Calculated properties

CF2 on amorphous SiO2 bearing 2.1 nm⁻² –OSi(CH3)3 and 2.1 nm⁻² OH, coverage 0.69 per nm², reacted: CHF2 (with H from the surface, on C) / RPBE-D3//r²SCAN+rVV10 (remark: not checked against measurements; one small patch, and a learned potential made the glass; the surface is metastable, as it has a lower form; other products may be lower) / reactive adsorption energy from the gas (negative if exothermic): -2.58 eV
SiMe3F adsorbed on bare Si(100), with buckled dimers (p(2×2)), coverage 0.85 per nm², reacted: split into SiC3H9 (on Si) and F (on Si), 1 Si-F bond opened / RPBE-D3//r²SCAN+rVV10 (remark: the same calculation in r2SCAN+rVV10 missed its lab check; other products may be lower) / reactive adsorption energy from the gas (negative if exothermic): -1.81 eV
NH3 adsorbed on chlorinated α-Al2O3(0001), with 5.1 terminal Cl and 5.1 bridging OH per nm², coverage 0.73 per nm², reacted: NH4 (with H from the surface, unbound) / ωB97M-V//r²SCAN+rVV10 (remark: not checked against measurements; other products may be lower) / reactive adsorption energy from the gas (negative if exothermic): -1.66 eV
N adatom on OH/H-terminated Ge(100)-(2×1) (one of each per dimer, all OH on the same side of the row), coverage 0.78 per nm², reacted: NH (with H from the surface, on Ge) / r²SCAN+rVV10 (remark: not checked against measurements; other products may be lower) / reactive adsorption energy from the gas (negative if exothermic): -3.88 eV
fluorinated wz-ZnO(10-10) (11.9 F/nm²) with adsorbed BCl3, coverage 0.75 per nm², reacted: split into BCl2 (on O) and Cl (on Zn), 1 B-Cl bond opened / r²SCAN+rVV10 (remark: not checked against measurements; the surface is metastable, as it has a lower form; other products may be lower) / reactive adsorption energy from the gas (negative if exothermic): -2.02 eV
AlMe2Cl adsorbed on fluorinated rutile GeO2(110), with 5.6 terminal F and 5.6 bridging F per nm², coverage 0.93 per nm², reacted: AlC2H6FCl (with F from the surface, on F), 1 Al-C bond opened and 1 C-C bond formed / rev-vdW-DF2//r²SCAN+rVV10 (remark: not checked against measurements; electrons probably enter the slab's conduction band, so it's sensitive to the cell and method; depends on the slab's thickness; counts from the monomer, though the vapour can be largely dimers; other products may be lower) / reactive adsorption energy from the gas (negative if exothermic): -2.42 eV
MgCp2 adsorbed on bare θ-TaN(0001), ending in Ta, coverage 1.12 per nm², reacted: split into MgC10H8 (on Ta) and 2 × H (on Ta), 5 Mg-C and 2 C-H bonds opened / r²SCAN+rVV10 (remark: this method missed its lab check; the surface is metastable, as it has a lower form; other products may be lower) / reactive adsorption energy from the gas (negative if exothermic): -6.84 eV
adsorbed HBr on rutile TiO2(110) after chlorination to 2.6 terminal plus 2.6 bridging Cl per nm², coverage 0.87 per nm², reacted: split into Br (on Ti) and H (on O), 1 Br-H bond opened / r²SCAN+rVV10 (remark: not checked against measurements; depends on the slab's thickness; other products may be lower) / reactive adsorption energy from the gas (negative if exothermic): -1.16 eV
TMSDMA on the clean Mo(110) surface, coverage 0.89 per nm², reacted: split into SiC4H12N (on Mo) and CH3 (on Mo), 1 Si-C bond opened / r²SCAN+rVV10 (remark: this method missed its lab check; other products may be lower) / reactive adsorption energy from the gas (negative if exothermic): -2.39 eV
HI adsorbed at the bare (100) facet of TiN, coverage 0.86 per nm², reacted: split into I (on Ti) and H (on Ti), 1 I-H bond opened / vdW-DF2 (remark: the same calculation in r2SCAN+rVV10 missed its lab check; other products may be lower) / reactive adsorption energy from the gas (negative if exothermic): -1.75 eV
AlCl3* on rutile SnO2(110) fluorinated with 4.7 on-top and 4.7 bridging F per nm², coverage 0.78 per nm², reacted: split into AlFCl2 (with F from the surface, on F) and Cl (on Sn), 1 Al-Cl bond opened / r²SCAN+rVV10 (remark: not checked against measurements; depends on the slab's thickness; counts from the monomer, though the vapour can be largely dimers; other products may be lower) / reactive adsorption energy from the gas (negative if exothermic): -1.91 eV
SiCl4 adsorbate on the clean (0001) surface of rhenium, coverage 0.95 per nm², reacted: split into SiCl3 (on Re) and Cl (on Re), 1 Si-Cl bond opened / vdW-DF2 (remark: the same calculation in r2SCAN+rVV10 missed its lab check; other products may be lower) / reactive adsorption energy from the gas (negative if exothermic): -1.71 eV
HCl adsorption on GaN(0001) covered by NH2 on 0.75 and NH3 on 0.25 of the top Ga atoms, coverage 0.95 per nm², reacted: split into Cl (unbound) and H (on N), 1 Cl-H bond opened / ωB97M-V//r²SCAN+rVV10 (remark: not checked against measurements; the slab has an unscreened polarization field; other products may be lower) / reactive adsorption energy from the gas (negative if exothermic): -1.02 eV
SiBr4 adsorbate on the clean (0001) surface of cobalt, coverage 1.19 per nm², reacted: split into SiBr (on Co) and 3 × Br (on Co), 3 Br-Si bonds opened / rev-vdW-DF2 (remark: the same calculation in r2SCAN+rVV10 missed its lab check; other products may be lower) / reactive adsorption energy from the gas (negative if exothermic): -4.28 eV
CH2 adsorbed on OH-terminated amorphous HfO2 (6.7 OH nm⁻²), coverage 0.84 per nm², reacted: CH3 (with H from the surface, on O) / ωB97M-V//r²SCAN+rVV10 (remark: not checked against measurements; one small patch, and a learned potential made the glass; other products may be lower) / reactive adsorption energy from the gas (negative if exothermic): -4.08 eV
MeSO3H adsorbed on amorphous Si2N2O with 1.7 NH2, 3.4 OH and 3.4 NH per nm², coverage 0.85 per nm², reacted: split into CH3SO3 (unbound) and H (on N), 1 O-H bond opened / HSE06-D3//r²SCAN+rVV10 (remark: not checked against measurements; one small patch, and a learned potential made the glass; the surface is metastable, as it has a lower form; other products may be lower) / reactive adsorption energy from the gas (negative if exothermic): -1.54 eV